First-principles data

* BaYAgSe3 (Cmcm), -1% biaxial strain in the (001) plane: DFT-r2SCAN energy relative to the unstrained cell 1.911 meV/atom, mean in-plane stress, positive in tension -1.084 GPa
* Fe₂Ni₅Pd₅ (No. 47), Pmmm order with 33% unlike pairs: DFT-r2SCAN density of states within about 0.4 eV of the Fermi level 0.794 states/eV per atom, spin polarisation near the Fermi level -59.81 %, largest spin moment on one atom 3.480 μB, energy relative to the Pmmm order with 67% unlike pairs 1.519 meV/atom
* SiTe₂ (No. 205), +0.8% uniaxial strain along [111]: PET-OMAD-S (machine-learned potential) energy relative to the unstrained cell 0.103 meV/atom, uniaxial stress, positive in tension 0.159 GPa
* La3LuSc2O9 (P3m1): MACE-MPA-0 (machine-learned potential) formation energy -3.51 eV/atom
* C16H4F6P2Se2 (P-1): rVV10 volume 12.7 Å³/atom
* Ag₃Cd₂AsO₆ (No. 12), +1.2% shear strain between [010] and [100]: CHGNet 0.3.0 (machine-learned potential) energy relative to the unstrained cell 0.162 meV/atom, shear stress 0.286 GPa
* Sc₄Mn₄PbSi₃ (No. 107), no spin: optB88-vdW (remark: doubtful: it includes the strain energy of another functional's geometry) energy relative to the ferromagnetic start 13.42 meV per Mn atom
* MgNi₂O₃ (No. 12): DFT-PBEsol (remark: doubtful) hole mass (harmonic mean over directions) 2.107 m_e, largest spin moment on one atom 1.434 μB